crystal & symmetry & case & theory & remark & result & lab value \\
\hline
(101)-oriented cupric oxide surface & P4₂/mmc, tetragonal & t_film = 10.3 Å & PBE+U & doubtful: it includes the strain energy of another functional's geometry & surface energy γ 0.84 J/m2 & - \\
TaV & P21/m & (100) surface, 11.0 Å film & PBE & - & average nearest-neighbor distance 2.622 Å; slab thickness between the outermost nuclei 9.782 Å; shortest nearest-neighbor distance 2.571 Å & - \\
Ge₂N₄Si & I-42d, tetragonal & neutral vacancy on the Si sublattice (V_Si), 28-atom supercell, elemental reference states & PBE+D3(BJ) & doubtful: it includes the strain energy of another functional's geometry & ΔE_f 10.50 eV & - \\
(100)-oriented Ge₂NiPd surface & Pmn2₁, orthorhombic & t_film = 3.5 Å & PBE & - & work function Φ 4.76 eV & - \\
AsGa₂In₂P₃ & Amm2, orthorhombic & - & LDA & - & volume per atom 22.8 Å^3/atom & - \\
wurtzite CdTe & P63mc & (10-10) surface, 11.8 Å film & LDA & - & CBM depth below vacuum 4.20 eV & CdTe (zinc blende, F-43m): electron affinity 4.3 eV \\
TiSi & Cmmm & (010) surface, 6.2 Å film & PBEsol & - & work function Φ 3.65 eV & - \\
(100)-oriented hafnia surface & P4₂/nmc, tetragonal & t_film = 5.4 Å & HSE06@PBE & - & CBM depth below vacuum 1.73 eV & HfO2 (phase not stated): electron affinity 2.5 eV \\
TaNbAl6 & Cmmm & neutral Al vacancy (site 1 of 3), under -0.75% of biaxial strain in the (010) plane ({001} on the underlying tetragonal axes), 32-atom cell & PBE & - & electronic density of states near the Fermi level (within about 0.4 eV) 0.291 states/eV per atom & - \\
InGaSe2 & P-3m1 & sheet, 2 layers & PBE+D3(BJ) & - & average nearest-neighbor distance 2.573 Å; separation of the outermost nuclei along the surface normal 13.30 Å; avg. interlayer spacing 8.290 Å & - \\
Cr3Si-type AlMo₃ & - & Ga-for-Al substitution (Ga_Al), 1/8 substitution & PBE & - & substitutional energy 0.27 eV & - \\
Ag2NiSn & Pmn21 & (100) surface, 9.1 Å film & vdW-DF-C09 & - & work function Φ 4.54 eV & - \\
Zn2SeTe & R3m & neutral Zn-on-Se antisite, 28-atom cell & r²SCAN & - & net spin magnetisation per cell 2 μ_B; largest atomic spin magnetic moment 0.245 μ_B & - \\
S₄TaW & P-6m2, hexagonal & - & rev-vdW-DF2 & - & electronic density of states near the Fermi level (within about 0.4 eV) 0.347 states/eV per atom; Hill-averaged shear modulus G_H 35.29 GPa; isotropic Young's modulus in the Voigt–Reuss–Hill (VRH) scheme 88.00 GPa; C11 216.0 GPa; C12 61.07 GPa; C13 9.05 GPa & - \\
(10-10)-oriented hcp cobalt surface & - & t_film = 6.5 Å & SevenNet-l3i5 (machine-learned potential) & - & surface energy γ 2.22 J/m2 & Co (β (HCP), P63/mmc): mean surface energy 2.1 J/m² \\
(11-20)-oriented NiPt surface & P-6m2, hexagonal & t_film = 6.7 Å & PBEsol & - & work function Φ 5.00 eV & - \\
NaHgH3 & Pm-3m & - & PBEsol & - & electronic density of states near the Fermi level (within about 0.4 eV) 0.109 states/eV per atom; highest zone-center phonon frequency of the computed cell 1183 cm-1 & - \\
TiS2 & I41/amd & neutral S interstitial, 24-atom cell, S-rich & PBE & doubtful: it includes the strain energy of another functional's geometry & ΔE_f 1.77 eV & - \\
Al₂GaIn₃N₆ & Cm, monoclinic & - & r²SCAN & - & hole conductivity effective mass (directional harmonic mean) 0.478 m_e & - \\
(101)-oriented Br₂Cs₂I₄Sn surface & I4/mmm, tetragonal & t_film = 13.6 Å & PBE & - & ionization potential (IP) 5.69 eV & - \\
AgBaO₂ & - & (001) film, roughly 9 angstroms thick, using the ordered phase's crystallographic axes, outermost barium atoms replaced by potassium & HSEsol & - & work function Φ 5.63 eV & - \\
nickel & - & Co at a substitutional site (Co_Ni), 1/27 substitution & PBEsol & - & electronic density of states near the Fermi level (within about 0.4 eV) 1.467 states/eV per atom; degree of spin polarisation around E_F -67.14 %; largest atomic spin magnetic moment 1.793 μ_B & - \\
HfS₂Se₂Ti & Pm, monoclinic & sheet, 1L & r2SCAN+rVV10 & doubtful: it includes the strain energy of another functional's geometry & E_f -1.49 eV/atom & - \\
(110)-oriented CaISbSr surface & P4/mmm, tetragonal & t_film = 16.5 Å & PBEsol & - & surface energy γ 0.28 J/m2 & - \\